Relaxed structures from a DFT study of interstitial H near the interface of Al2SiO5 on GaN(0001)

They can include metastable forms and reference structures, such as a clean host or a free molecule. Learned potentials proposed many of the starting structures, and made any amorphous part.

A periodic cell (Al30Ga75H5N75O76Si15, net moment 1 μB), relaxed in r2SCAN:
276
Lattice="11.4785 0 0 -0.4415 11.47 0 0.5053 -0.5656 23.5528" pbc="T T T"
N 3.598 0.919 0.013
N 10.29 7.838 0.044
N 7.245 8.601 0.023
N 1.003 10.129 0.027
N 0.477 1.661 0.051
N 2.706 3.961 0.067
N 8.081 5.546 0.066
N 9.389 10.869 0.065
Ga 8.465 0.717 0.502
Ga 5.394 1.493 0.487
Ga 3.649 7.526 0.522
Ga 10.697 3.002 0.642
Ga 7.575 3.732 0.554
Ga 4.516 4.511 0.57
Ga 1.419 5.282 0.61
Ga 9.885 5.994 0.587
Ga 6.706 6.823 0.614
Ga 0.591 8.323 0.637
Ga 5.859 9.826 0.551
Ga 2.828 10.549 0.573
Ga 2.255 2.19 0.669
Ga 8.943 9.074 0.699
Ga -0.323 11.374 0.702
N 8.474 0.683 2.476
N 5.408 1.442 2.465
N 7.603 3.734 2.516
N 4.517 4.49 2.543
N 9.832 6.024 2.547
N 3.628 7.548 2.511
N 5.86 9.875 2.515
N 2.769 10.611 2.536
N 2.302 2.188 2.591
N 10.694 2.976 2.584
N 1.431 5.279 2.561
N 6.731 6.803 2.573
N 0.569 8.319 2.57
N 8.95 9.091 2.613
N -0.341 11.373 2.619
Ga 4.094 9.325 3.149
Ga 6.719 0.18 3.165
Ga 3.654 0.924 3.17
Ga 0.538 1.701 3.226
Ga 8.917 2.461 3.171
Ga 5.838 3.222 3.161
Ga 2.757 3.988 3.186
Ga 11.149 4.761 3.209
Ga 8.054 5.519 3.175
Ga 4.955 6.279 3.164
Ga 1.899 7.043 3.202
Ga 10.272 7.802 3.198
Ga 7.165 8.586 3.198
Ga 1.012 10.106 3.206
Ga 9.35 10.887 3.2
N 6.722 0.174 5.13
N 3.641 0.937 5.123
N 8.932 2.454 5.129
N 5.84 3.222 5.121
N 2.75 3.976 5.148
N 8.055 5.514 5.135
N 4.954 6.28 5.126
N 1.891 7.036 5.142
N 10.256 7.813 5.139
N 4.093 9.328 5.107
N 9.354 10.878 5.139
N 0.548 1.702 5.166
N 11.15 4.754 5.157
N 7.165 8.585 5.153
N 0.995 10.109 5.157
Ga 0.555 8.297 5.74
Ga 2.791 10.615 5.742
Ga 11.561 -0.082 5.758
Ga 8.487 0.68 5.791
Ga 5.394 1.448 5.778
Ga 2.317 2.196 5.806
Ga 10.695 2.97 5.787
Ga 7.604 3.728 5.764
Ga 4.516 4.501 5.768
Ga 1.442 5.26 5.793
Ga 9.822 6.029 5.775
Ga 6.715 6.79 5.761
Ga 3.65 7.559 5.788
Ga 8.934 9.091 5.786
Ga 5.835 9.855 5.786
N 11.539 -0.081 7.705
N 8.501 0.676 7.744
N 5.376 1.454 7.73
N 10.704 2.965 7.742
N 7.604 3.723 7.721
N 4.504 4.503 7.723
N 1.445 5.261 7.745
N 9.834 6.031 7.722
N 6.707 6.788 7.713
N 3.644 7.56 7.744
N 0.558 8.277 7.67
N 8.945 9.088 7.746
N 5.829 9.857 7.745
N 2.801 10.612 7.687
N 2.306 2.182 7.786
Ga 0.994 10.092 8.181
Ga 6.718 0.19 8.339
Ga 8.055 5.526 8.305
Ga 3.634 0.891 8.415
Ga 0.523 1.666 8.399
Ga 8.94 2.463 8.377
Ga 5.823 3.24 8.36
Ga 2.755 3.986 8.394
Ga 11.158 4.75 8.357
Ga 4.945 6.275 8.396
Ga 1.885 7.053 8.391
Ga 10.291 7.82 8.363
Ga 7.166 8.571 8.351
Ga 4.061 9.328 8.432
Ga 9.368 10.864 8.428
H 1.033 10.313 10.08
N 8.08 5.549 10.234
N 6.706 0.227 10.264
N 8.946 2.486 10.344
N 5.815 3.266 10.31
N 11.172 4.753 10.312
N 1.888 7.065 10.338
N 10.332 7.826 10.316
N 7.159 8.561 10.289
N 3.633 0.884 10.408
N 0.491 1.666 10.378
N 2.741 3.987 10.367
N 4.939 6.255 10.359
N 4.062 9.309 10.406
N 9.321 10.866 10.424
Ga 5.402 1.472 10.932
Ga 2.278 2.184 10.904
Ga 7.601 3.796 10.854
Ga 9.836 6.042 10.852
Ga 6.721 6.777 10.887
Ga 5.862 9.874 10.882
Ga 8.425 0.711 10.982
Ga 10.697 3.008 10.983
Ga 1.44 5.289 10.972
Ga 8.915 9.024 11.015
Ga 4.498 4.503 11.052
Ga 3.646 7.515 11.122
Ga 0.583 8.288 11.069
N 0.987 10.207 11.138
Ga 11.419 -0.016 11.219
Ga 2.915 10.606 11.307
H 9.025 8.701 12.506
O 6.143 10.322 12.579
O 7.56 3.85 12.704
O 9.797 5.694 12.705
O 6.851 6.431 12.679
O 5.433 1.815 12.799
O 2.217 2.085 12.772
O 8.319 1.104 12.853
O 11.088 3.173 12.898
O 4.157 4.163 12.922
O 1.211 5.409 12.878
O 3.572 7.061 12.898
O 0.964 8.025 12.875
O 11.023 0.437 13.014
O 3.509 10.403 13.022
Al 7.083 2.285 13.41
Al 11.141 4.847 13.497
Al 8.193 5.447 13.51
Al 0.6 1.817 13.569
Al 3.852 2.243 13.626
Al 2.136 6.668 13.798
Al 9.452 0.237 13.962
Si 6.454 10.085 14.106
O 8.147 10.118 14.093
Al 6.351 7.06 14.284
Si 0.58 8.799 14.257
O 1.383 10.186 14.413
Si 2.918 10.794 14.45
Si 4.275 4.777 14.451
O 10.517 8.89 14.518
O 8.128 7.059 14.629
O 5.924 8.663 14.632
O 3.435 0.903 14.681
O 5.566 5.607 14.841
O 8.763 4.493 14.883
Al 8.852 8.648 14.889
O 6.435 -0.266 15.148
O 7.082 2.427 15.079
O 4.079 3.265 15.146
O 2.955 5.53 15.115
O 0.782 1.761 15.24
O 1.194 7.556 15.185
O 11.203 5.264 15.276
O 9.7 0.81 15.533
O 3.562 10.292 15.916
Si 9.771 4.779 16.036
Al 0.106 6.761 16.484
O 8.666 9.224 16.475
Al 1.052 0.82 16.6
Si 6.65 2.456 16.576
Al 5.62 -0.348 16.674
O 5.282 1.543 16.844
Al 3.597 2.425 16.768
O 10.121 3.4 16.875
O 0.759 10.57 16.871
O 1.8 3.525 16.979
Al 2.8 5.072 16.979
O 9.703 6.136 16.964
Al 9.483 1.444 17.073
O 6.614 3.911 17.221
O 2.671 0.992 17.344
O 7.737 1.602 17.52
O 1.467 6.174 17.464
O 11.167 8.143 17.475
Al 2.666 10.666 17.453
Al 0.262 3.257 17.712
O 3.895 6.635 17.699
O 6.717 6.803 17.731
O 4.018 3.909 17.762
O 6.534 10.145 17.761
O 11.316 1.409 17.906
Si 8.15 9.72 17.866
Si 0.395 9.439 17.998
Al 8.436 6.754 18.241
O 2.032 9.083 18.232
O 9.35 -0.258 18.278
O 4.224 10.851 18.259
Si 5.328 6.918 18.524
Al 2.414 7.344 18.466
Al 5.574 4.096 18.598
O 8.421 8.459 18.867
O 11.335 4.1 19.184
Al 5.453 10.082 19.233
O 11.25 10.231 19.222
Al 10.744 0.176 19.269
O 8.832 5.304 19.261
O 4.97 8.321 19.282
Al 7.546 1.726 19.378
O 9.18 2.531 19.357
O 5.395 5.6 19.549
O 6.213 2.825 19.636
Si 9.758 4.072 19.642
O 7.09 0.086 19.974
O 2.071 6.974 20.068
O 10.682 0.91 20.923
O 5.365 10.023 21.093
O 1.752 -0.376 21.294
O 7.695 1.99 21.321
O 1.431 2.558 21.283
O 10.103 3.786 21.272
O 2.336 4.721 21.285
O 9.394 7.302 21.279
O 6.365 7.497 21.331
O 8.058 9.864 21.342
O 4.624 2.615 21.404
O 0.262 6.003 21.444
O 0.246 8.636 21.436
O 2.946 9.053 21.354
Si 6.256 2.939 21.501
Al 0.461 4.22 21.523
O 6.718 4.481 21.49
Al 5.687 5.874 21.498
Si 2.442 6.344 21.493
O 4.068 6.676 21.497
Al 4.621 8.434 21.516
Si 6.768 10.803 21.483
Al 9.448 2.129 21.58
Al 7.941 8.142 21.672
Al 0.844 0.988 21.752
Al 3.06 3.201 21.773
Si 10.879 7.305 21.837
Si 1.53 9.585 21.804
H 4.058 0.354 22.545
H 8.537 4.987 22.599
H 9.891 10.234 22.598
N 7.19 -0.341 23.252
N 6.327 2.688 23.404
N 2.321 6.512 23.355
N 9.471 1.927 23.452
N 11.698 4.157 23.481
N 5.487 5.709 23.517
N 4.641 8.73 23.484

A periodic cell (Al30Ga75H5N75O76Si15, charge -1), relaxed in r2SCAN:
276
Lattice="11.4785 0 0 -0.4415 11.47 0 0.5053 -0.5656 23.5528" pbc="T T T"
N 3.599 0.914 0.002
N 0.477 1.655 0.041
N 10.287 7.829 0.03
N 7.243 8.594 0.015
N 1.001 10.122 0.015
N 2.705 3.954 0.056
N 8.079 5.537 0.058
N 9.387 10.863 0.056
Ga 8.463 0.706 0.512
Ga 5.393 1.488 0.487
Ga 3.649 7.519 0.519
Ga 10.702 2.996 0.647
Ga 7.573 3.727 0.561
Ga 4.516 4.504 0.565
Ga 1.414 5.273 0.601
Ga 9.884 5.984 0.58
Ga 6.706 6.816 0.613
Ga 0.588 8.315 0.628
Ga 5.856 9.818 0.552
Ga 2.827 10.543 0.568
Ga 2.256 2.183 0.665
Ga 8.942 9.066 0.693
Ga -0.325 11.368 0.695
N 8.472 0.675 2.477
N 5.407 1.435 2.46
N 7.6 3.727 2.517
N 4.516 4.482 2.535
N 1.428 5.269 2.548
N 9.831 6.013 2.536
N 3.629 7.541 2.499
N 5.858 9.869 2.509
N 2.769 10.604 2.523
N 2.3 2.181 2.582
N 10.694 2.969 2.581
N 6.73 6.797 2.567
N 0.568 8.31 2.554
N 8.947 9.084 2.602
N -0.343 11.367 2.606
Ga 6.717 0.173 3.171
Ga 3.651 0.915 3.173
Ga 0.539 1.69 3.23
Ga 8.918 2.453 3.177
Ga 5.835 3.214 3.167
Ga 2.755 3.981 3.187
Ga 11.148 4.754 3.212
Ga 8.054 5.514 3.178
Ga 4.953 6.273 3.165
Ga 1.898 7.035 3.195
Ga 10.269 7.795 3.192
Ga 7.163 8.582 3.201
Ga 4.09 9.319 3.151
Ga 1.011 10.099 3.2
Ga 9.352 10.878 3.204
N 6.72 0.168 5.13
N 3.637 0.928 5.117
N 8.931 2.447 5.129
N 5.838 3.213 5.121
N 2.748 3.97 5.144
N 8.054 5.507 5.132
N 4.954 6.273 5.122
N 1.895 7.026 5.123
N 10.247 7.806 5.121
N 4.088 9.323 5.1
N 0.993 10.1 5.131
N 9.355 10.871 5.134
N 0.548 1.692 5.161
N 11.149 4.746 5.155
N 7.16 8.581 5.151
Ga 0.554 8.296 5.734
Ga 11.571 -0.101 5.781
Ga 8.491 0.669 5.799
Ga 5.386 1.437 5.785
Ga 2.315 2.186 5.811
Ga 10.699 2.958 5.794
Ga 7.604 3.721 5.768
Ga 4.513 4.495 5.771
Ga 1.441 5.259 5.795
Ga 9.824 6.028 5.779
Ga 6.714 6.785 5.763
Ga 3.646 7.556 5.789
Ga 8.936 9.086 5.788
Ga 5.825 9.849 5.793
Ga 2.772 10.603 5.764
N 0.549 8.243 7.625
N 11.544 -0.095 7.699
N 8.498 0.669 7.749
N 5.37 1.449 7.734
N 10.705 2.959 7.746
N 7.603 3.719 7.721
N 4.502 4.5 7.723
N 1.447 5.253 7.743
N 9.829 6.026 7.722
N 6.706 6.784 7.712
N 3.644 7.558 7.741
N 8.943 9.085 7.744
N 5.823 9.851 7.75
N 2.786 10.601 7.681
N 2.304 2.175 7.786
Ga 6.715 0.185 8.342
Ga 8.055 5.524 8.307
Ga 7.167 8.572 8.349
Ga 3.618 0.863 8.418
Ga 0.522 1.637 8.401
Ga 8.941 2.456 8.378
Ga 5.82 3.234 8.359
Ga 2.752 3.977 8.394
Ga 11.158 4.747 8.355
Ga 4.941 6.276 8.393
Ga 1.873 7.062 8.382
Ga 10.305 7.824 8.36
Ga 4.037 9.337 8.439
Ga 0.981 10.032 8.392
Ga 9.39 10.861 8.433
N 8.082 5.553 10.237
N 6.704 0.231 10.269
N 8.943 2.489 10.348
N 5.818 3.272 10.31
N 11.17 4.76 10.313
N 1.892 7.067 10.334
N 10.335 7.832 10.317
N 7.164 8.563 10.285
H 1.037 10.342 10.282
N 3.637 0.891 10.416
N 0.484 1.675 10.386
N 2.74 3.986 10.366
N 4.943 6.258 10.356
N 4.063 9.318 10.423
N 9.321 10.876 10.438
Ga 5.398 1.479 10.927
Ga 2.274 2.182 10.905
Ga 7.602 3.803 10.851
Ga 9.842 6.057 10.85
Ga 6.723 6.784 10.883
Ga 5.864 9.875 10.88
Ga 8.422 0.712 10.989
Ga 10.696 3.015 10.979
Ga 4.495 4.507 11.042
Ga 1.441 5.298 10.963
Ga 0.608 8.361 11.021
Ga 8.922 9.029 11.016
Ga 3.644 7.52 11.115
Ga 11.416 -0.005 11.251
N 1.001 10.277 11.344
Ga 2.923 10.62 11.346
H 9.004 8.707 12.512
O 6.194 10.302 12.575
O 7.555 3.865 12.704
O 9.797 5.704 12.708
O 6.854 6.447 12.68
O 5.423 1.825 12.801
O 2.212 2.104 12.781
O 8.302 1.119 12.863
O 11.08 3.189 12.903
O 4.164 4.177 12.918
O 1.227 5.396 12.877
O 3.584 7.069 12.898
O 0.961 7.998 12.861
O 10.992 0.475 13.042
O 3.58 10.441 13.054
Al 7.069 2.302 13.404
Al 11.149 4.862 13.484
Al 8.193 5.46 13.506
Al 0.592 1.835 13.573
Al 3.845 2.255 13.626
Al 2.135 6.679 13.776
Al 9.437 0.274 13.985
Si 6.464 10.095 14.112
O 8.157 10.143 14.124
Si 0.595 8.799 14.231
Al 6.357 7.078 14.283
Si 4.28 4.795 14.443
O 1.417 10.174 14.412
O 10.536 8.902 14.523
Si 2.936 10.81 14.459
O 8.135 7.079 14.63
O 3.422 0.924 14.703
O 5.93 8.678 14.651
O 5.569 5.625 14.842
O 8.743 4.512 14.893
Al 8.869 8.666 14.889
O 6.433 -0.253 15.147
O 7.065 2.443 15.075
O 4.083 3.282 15.143
O 2.959 5.543 15.111
O 0.775 1.774 15.248
O 1.203 7.562 15.18
O 11.198 5.28 15.267
O 9.683 0.841 15.562
O 3.573 10.311 15.932
Si 9.768 4.798 16.028
Al 0.116 6.774 16.468
O 8.688 9.226 16.486
Al 1.044 0.817 16.596
Si 6.633 2.459 16.57
Al 5.622 -0.338 16.675
O 5.265 1.55 16.839
Al 3.582 2.429 16.752
O 10.127 3.42 16.867
O 0.762 10.569 16.864
O 1.807 3.534 16.96
Al 2.807 5.081 16.964
O 9.705 6.15 16.962
Al 9.472 1.494 17.098
O 6.611 3.911 17.224
O 2.66 0.999 17.355
O 7.708 1.588 17.509
O 1.47 6.176 17.457
O 11.18 8.14 17.484
Al 2.67 10.68 17.462
Al 0.272 3.261 17.693
O 3.896 6.64 17.697
O 6.72 6.802 17.734
O 4.014 3.91 17.761
O 6.536 10.142 17.763
O 11.321 1.416 17.905
Si 8.155 9.723 17.871
Si 0.4 9.444 17.995
Al 8.44 6.754 18.239
O 2.037 9.091 18.238
O 9.338 -0.254 18.298
O 4.228 10.864 18.271
Si 5.33 6.917 18.522
Al 2.412 7.346 18.461
Al 5.567 4.091 18.596
O 8.419 8.458 18.871
O 11.346 4.091 19.176
O 8.84 5.294 19.25
Al 5.455 10.08 19.232
O 11.251 10.241 19.214
Al 10.743 0.186 19.262
O 9.188 2.521 19.273
O 4.97 8.32 19.28
Al 7.55 1.721 19.367
O 5.394 5.597 19.545
O 6.218 2.823 19.633
Si 9.762 4.053 19.615
O 7.083 0.09 19.982
O 2.068 6.967 20.064
O 10.681 0.911 20.922
O 5.365 10.017 21.091
O 10.097 3.756 21.245
O 1.75 -0.385 21.284
O 7.72 2.007 21.299
O 1.436 2.549 21.268
O 2.334 4.715 21.273
O 9.389 7.301 21.268
O 6.364 7.493 21.323
O 2.945 9.047 21.343
O 8.057 9.861 21.337
O 4.63 2.625 21.394
O 0.241 5.987 21.424
O 0.247 8.624 21.423
Si 6.265 2.941 21.491
Al 0.457 4.21 21.502
O 6.726 4.482 21.482
Al 5.69 5.87 21.495
Si 2.448 6.337 21.486
O 4.071 6.67 21.486
Al 4.621 8.429 21.511
Si 6.766 10.797 21.484
Al 9.457 2.114 21.612
Al 0.849 0.982 21.745
Al 7.938 8.139 21.666
Al 3.062 3.198 21.765
Si 10.875 7.294 21.825
Si 1.528 9.576 21.795
H 4.061 0.349 22.535
H 8.529 4.974 22.591
H 9.883 10.23 22.589
N 7.19 -0.344 23.247
N 2.319 6.504 23.34
N 6.331 2.68 23.391
N 9.471 1.918 23.467
N 11.694 4.146 23.463
N 5.487 5.702 23.507
N 4.64 8.723 23.474

A periodic cell (Al30Ga75H5N75O76Si15, charge +1), relaxed in r2SCAN:
276
Lattice="11.4785 0 0 -0.4415 11.47 0 0.5053 -0.5656 23.5528" pbc="T T T"
N 3.593 0.924 0.035
N 7.245 8.607 0.036
N 1.004 10.136 0.037
N 0.475 1.666 0.059
N 2.699 3.963 0.085
N 8.08 5.557 0.07
N 10.288 7.847 0.058
N 9.388 10.872 0.068
Ga 8.468 0.727 0.486
Ga 5.39 1.496 0.493
Ga 7.579 3.738 0.535
Ga 3.642 7.533 0.525
Ga 5.856 9.831 0.549
Ga 10.689 3.009 0.634
Ga 4.512 4.521 0.567
Ga 1.418 5.298 0.617
Ga 9.882 6.006 0.599
Ga 6.702 6.829 0.615
Ga 0.59 8.33 0.645
Ga 2.825 10.554 0.584
Ga 2.249 2.193 0.685
Ga 8.943 9.081 0.713
Ga -0.327 11.378 0.702
N 8.482 0.689 2.472
N 5.402 1.446 2.488
N 7.608 3.745 2.505
N 4.515 4.505 2.54
N 3.62 7.559 2.527
N 5.856 9.876 2.519
N 2.298 2.193 2.623
N 10.691 2.984 2.583
N 1.427 5.301 2.572
N 9.832 6.041 2.562
N 6.729 6.811 2.576
N 0.566 8.331 2.582
N 8.954 9.099 2.634
N 2.764 10.62 2.563
N -0.343 11.376 2.622
Ga 6.732 0.179 3.143
Ga 5.843 3.244 3.133
Ga 3.65 0.926 3.188
Ga 0.518 1.699 3.221
Ga 8.913 2.47 3.161
Ga 2.756 4.014 3.164
Ga 11.146 4.77 3.204
Ga 8.053 5.529 3.17
Ga 4.953 6.292 3.16
Ga 1.888 7.065 3.224
Ga 10.279 7.815 3.222
Ga 7.165 8.591 3.195
Ga 4.093 9.332 3.153
Ga 1 10.111 3.213
Ga 9.356 10.895 3.214
N 6.745 0.168 5.109
N 8.923 2.464 5.124
N 5.847 3.253 5.096
N 2.748 4.017 5.128
N 8.056 5.529 5.134
N 4.954 6.291 5.127
N 4.089 9.336 5.126
N 3.636 0.936 5.208
N 0.517 1.691 5.172
N 11.149 4.759 5.155
N 1.874 7.07 5.177
N 10.274 7.828 5.175
N 7.164 8.593 5.153
N 0.98 10.114 5.169
N 9.375 10.886 5.166
Ga 5.466 1.476 5.69
Ga 2.261 2.263 5.718
Ga 2.749 10.559 5.748
Ga 11.576 -0.094 5.824
Ga 8.502 0.687 5.785
Ga 10.679 2.983 5.779
Ga 7.61 3.747 5.757
Ga 4.517 4.515 5.758
Ga 1.43 5.284 5.788
Ga 9.823 6.038 5.771
Ga 6.716 6.8 5.76
Ga 3.65 7.558 5.793
Ga 0.554 8.337 5.827
Ga 8.931 9.096 5.79
Ga 5.84 9.86 5.78
N 8.504 0.683 7.737
N 5.434 1.48 7.67
N 2.271 2.243 7.728
N 10.698 2.973 7.733
N 7.603 3.732 7.715
N 4.505 4.506 7.716
N 1.438 5.276 7.74
N 9.837 6.036 7.716
N 6.707 6.795 7.715
N 3.647 7.568 7.745
N 8.933 9.091 7.748
N 5.824 9.867 7.739
N 11.578 -0.102 7.797
Ga 3.641 0.97 7.803
N 0.576 8.365 7.787
N 2.751 10.609 7.766
Ga 6.731 0.184 8.337
Ga 8.057 5.533 8.305
Ga 0.508 1.69 8.395
Ga 8.937 2.471 8.372
Ga 5.83 3.262 8.367
Ga 2.758 4.022 8.395
Ga 11.154 4.756 8.358
Ga 4.949 6.279 8.396
Ga 1.891 7.056 8.395
Ga 10.276 7.82 8.363
Ga 7.158 8.575 8.361
Ga 4.082 9.323 8.443
Ga 9.353 10.861 8.427
Ga 0.992 10.138 8.496
H 3.637 0.479 9.735
N 8.071 5.534 10.23
N 6.714 0.214 10.253
N 8.947 2.478 10.332
N 5.807 3.236 10.312
N 11.167 4.74 10.31
N 1.894 7.035 10.327
N 10.299 7.798 10.3
N 7.139 8.559 10.302
N 0.504 1.676 10.357
N 2.744 3.979 10.362
N 4.941 6.232 10.352
N 4.066 9.279 10.4
N 9.315 10.845 10.407
N 0.989 10.148 10.52
N 3.634 0.831 10.69
Ga 2.256 2.209 10.929
Ga 7.599 3.784 10.856
Ga 9.827 6.024 10.857
Ga 6.717 6.764 10.888
Ga 5.848 9.87 10.91
Ga 8.446 0.701 10.968
Ga 5.459 1.449 10.996
Ga 10.692 2.996 10.987
Ga 1.428 5.283 10.973
Ga 0.566 8.29 10.954
Ga 8.907 9.005 11.011
Ga 11.487 -0.08 11.071
Ga 4.503 4.488 11.064
Ga 3.643 7.48 11.118
Ga 2.792 10.432 11.306
H 9.011 8.648 12.49
O 6.012 10.42 12.597
O 7.576 3.829 12.701
O 9.786 5.678 12.702
O 6.826 6.39 12.671
O 8.361 1.087 12.833
O 5.477 1.819 12.83
O 2.215 2.114 12.779
O 0.957 8.182 12.759
O 11.091 0.364 12.916
O 11.085 3.148 12.889
O 4.157 4.134 12.924
O 1.171 5.441 12.868
O 3.565 7.014 12.886
O 3.344 10.161 13.013
Al 7.135 2.266 13.431
Al 0.603 1.779 13.542
Al 11.122 4.825 13.504
Al 8.185 5.433 13.513
Al 3.865 2.213 13.625
Al 2.15 6.632 13.806
Al 9.5 0.169 13.895
O 8.119 10.087 14.013
Si 6.428 10.088 14.088
Si 0.532 8.804 14.195
Al 6.323 7.031 14.271
Si 2.867 10.707 14.44
Si 4.268 4.739 14.459
O 10.47 8.851 14.472
O 1.296 10.198 14.475
O 3.475 0.811 14.573
O 8.097 7.027 14.619
O 5.905 8.646 14.561
O 5.554 5.575 14.845
O 8.774 4.471 14.869
Al 8.81 8.623 14.855
O 7.131 2.396 15.099
O 4.067 3.222 15.149
O 2.946 5.497 15.114
O 1.15 7.527 15.084
O 6.448 -0.293 15.171
O 0.796 1.744 15.212
O 11.2 5.239 15.278
O 9.735 0.751 15.469
O 3.537 10.249 15.91
Si 9.765 4.752 16.039
Al 0.09 6.756 16.446
O 8.602 9.228 16.423
Al 1.065 0.832 16.591
Si 6.676 2.443 16.589
Al 5.605 -0.366 16.676
Al 3.623 2.433 16.801
O 5.302 1.535 16.851
O 10.107 3.369 16.87
O 0.76 10.593 16.914
Al 9.493 1.365 17.016
O 1.787 3.52 17.009
Al 2.783 5.067 16.989
O 9.691 6.117 16.956
O 6.624 3.903 17.223
O 2.696 0.992 17.302
O 1.459 6.195 17.433
O 11.152 8.161 17.401
Al 2.649 10.652 17.447
O 7.775 1.605 17.534
Al 0.238 3.248 17.723
O 3.887 6.633 17.701
O 6.703 6.8 17.727
O 4.027 3.921 17.762
Si 8.134 9.707 17.837
O 6.52 10.14 17.764
O 11.309 1.396 17.896
Si 0.378 9.428 17.995
O 9.363 -0.276 18.228
Al 8.424 6.745 18.228
O 2.013 9.069 18.232
O 4.208 10.839 18.255
Si 5.319 6.919 18.528
Al 2.407 7.341 18.462
Al 5.586 4.105 18.601
O 8.432 8.453 18.834
O 11.314 4.112 19.18
Al 5.444 10.082 19.236
O 11.218 10.187 19.233
Al 10.74 0.15 19.262
O 8.814 5.314 19.269
O 4.965 8.32 19.293
Al 7.538 1.726 19.387
O 9.161 2.545 19.452
O 6.202 2.822 19.638
O 5.394 5.604 19.555
Si 9.75 4.096 19.667
O 7.097 0.077 19.964
O 2.069 6.963 20.062
O 10.68 0.902 20.91
O 5.358 10.033 21.099
O 1.75 -0.37 21.298
O 7.661 1.965 21.346
O 1.417 2.565 21.299
O 10.109 3.819 21.296
O 2.335 4.722 21.305
O 9.395 7.303 21.291
O 6.362 7.5 21.344
O 8.052 9.865 21.348
O 4.612 2.6 21.418
O 2.94 9.051 21.358
Al 9.434 2.143 21.533
Si 6.24 2.929 21.509
Al 0.459 4.23 21.55
O 6.699 4.473 21.5
Al 5.679 5.876 21.5
O 0.281 6.019 21.466
Si 2.43 6.349 21.497
O 4.06 6.68 21.506
Al 4.617 8.437 21.517
O 0.243 8.645 21.451
Si 6.764 10.81 21.483
Al 7.94 8.144 21.683
Al 0.833 0.99 21.753
Al 3.051 3.199 21.787
Si 1.529 9.592 21.809
Si 10.879 7.314 21.85
H 4.049 0.361 22.566
H 8.549 5.006 22.602
H 9.894 10.226 22.601
N 7.186 -0.339 23.26
N 9.471 1.934 23.427
N 6.319 2.691 23.42
N 2.32 6.521 23.367
N 11.696 4.17 23.502
N 5.482 5.718 23.525
N 4.635 8.738 23.495
